First-principles data

Crystal	Space group	Functional	Result
AmIF	P4/nmm	r2SCAN+rVV10 shifted to the HSE06 gap	theoretical energy difference ΔE (absorption onset minus band gap) 0.16 eV; optical absorption edge at 10 μm⁻¹ (direct transitions only) 3.12 eV; direct-transition absorption coefficient α(589 nm) 0.00 per μm; ideal solar cell efficiency for a 0.5 μm thick absorber with direct absorption only 6.3 %
SrLa5F17	Cm	DFT (r2SCAN)	EFG tensor eigenvalue Vzz for Sr 7.58 ×10²¹ V/m²; electric field gradient asymmetry η at the strontium nucleus 0.26; Sr quadrupolar coupling constant CQ (absolute value) 55.9 MHz; highest Sr NQR frequency 9.26 MHz
GaCl2 (gallium dichloride)	Pnna	r2SCAN+rVV10	bulk modulus 17 GPa
CaZrRuO6	P-31c	DFT (r2SCAN)	Fermi-level DOS projected onto Ca 3d orbitals (per eV per Ca atom) 0.043; Fermi-level DOS projected onto Zr 4d orbitals (per eV per Zr atom) 0.061; Fermi-level DOS projected onto Ru 4d orbitals (per eV per Ru atom) 1.51; Fermi-level DOS projected onto O 2p orbitals (per eV per O atom) 0.41
Rb3La2ScTe6	C2/m	r2SCAN+rVV10	4p orbital population per Rb atom (occupied states) 6.0; VBM-referenced center of mass of the occupied Rb 4p partial DOS -11.00 eV; 5d orbital population per La atom (occupied states) 1.8; 4f orbital population per La atom (occupied states) 0.2; VBM-referenced center of mass of the occupied La 4f partial DOS -0.82 eV; 3d orbital population per Sc atom (occupied states) 1.6
Ta3NbMn8	P3m1	DFT (r2SCAN)	density of electronic states at εF 0.74 per eV per atom
C20H26Cl4F2N8P4	P-1	hybrid DFT (HSE06)	theoretical direct band gap 4.84 eV; theoretical electronic band gap Eg with SOC included 4.80 eV
Y4MgRh5	P4/mmm	DFT (r2SCAN)	absorption cross section per unit volume of a small sphere in water from 400 to 700 nm 24 μm²/μm³; absorption cross section per unit volume of a small sphere in water from 700 to 1350 nm 5.9 μm²/μm³
BaAuGe	P63/mmc	DFT (r2SCAN)	saturation magnetisation μ_0M_s 0.021 T; spin polarisation P(EF) -18 %
V4AuC2As	P-6m2	DFT (r2SCAN)	log-log slope of magnetic moment versus volume 7.91; B 202 GPa
MgV6Ge6	P6/mmm	DFT (r2SCAN)	Bader volume averaged over Mg sites 5.7 Å^3; Bader volume averaged over V sites 11.1 Å^3; Bader volume averaged over Ge sites 20.8 Å^3
BAM (aluminum magnesium boride)	-	DFT (r2SCAN)	density of electronic states at εF 0.073 per eV per atom
LiTlCrO4	P63	DFT (r2SCAN)	splitting of the top two valence bands 0.09 eV
ScTiP	P4/nmm	DFT (r2SCAN)	nearest-neighbour bond length d(Ti–P) 2.61 Å; nearest-neighbour bond length d(Sc–P) 2.75 Å
CoSbSe3	Pnma	r2SCAN+rVV10	distance to the convex hull 24 meV/atom; cohesive energy of the solid 3.48 eV atom⁻¹; mass per unit volume 6.51 g/cm³; heat of formation with spin-orbit effects included -0.301 eV atom⁻¹
TlReF6	C2/m	DFT (r2SCAN)	volume per atom 16.6 A^3/atom
Tl2BiInBr6	R3	r2SCAN shifted to the HSE06 gap+SOC	ordinary index no at 589 nm (E ⊥ c) 2.99; refractive index along the c axis at 589 nm 2.82
UNp4S10	I4/m	r2SCAN shifted to the HSE06 gap	static refractive index n(0) 2.91; high-frequency relative permittivity 8.44; optical constant n at 589 nm 3.71; long-wavelength birefringence 0.077; Δn(589 nm) 0.173; optical absorption edge at 1 μm⁻¹ (direct transitions only) 1.99 eV
KLi4AlO4	P21/c	DFT (r2SCAN)	C46 4.0 GPa
Sr8RhZn2	C2/m	r2SCAN+rVV10	Bader volume averaged over Sr sites 40.1 Å^3; Bader volume averaged over Rh sites 53.2 Å^3; Bader volume averaged over Zn sites 50.5 Å^3
Rb2CuVSe4	Fddd	hybrid DFT (HSE06)	theoretical direct band gap 2.19 eV; theoretical electronic band gap Eg with SOC included 1.95 eV
RbTlCuBr6	P1	r2SCAN+U+rVV10	nearest-neighbour bond length d(Cu–Br) 2.44 Å; nearest-neighbour bond length d(Tl–Br) 2.62 Å; nearest-neighbour bond length d(Rb–Br) 3.34 Å
BaEr4Si5O17	P21/m	DFT (r2SCAN)	DOS effective mass md* of the conduction band 0.47 m_0; effective density of states at the conduction band edge at room temperature 8.1e+18 cm⁻³; energy separation to the next conduction band 0.25 eV; hole effective mass mp* 15 m_0; valence band DOS mass 13 m_0; effective density of states for holes at room temperature 1.2e+21 cm⁻³
AcBiOS2	P4/nmm	r2SCAN shifted to the HSE06 gap	static refractive index n(0) 3.25; high-frequency relative permittivity 10.5; optical constant n at 589 nm 3.90; long-wavelength birefringence 0.790; Δn(589 nm) 1.188; optical absorption edge at 1 μm⁻¹ (direct transitions only) 1.33 eV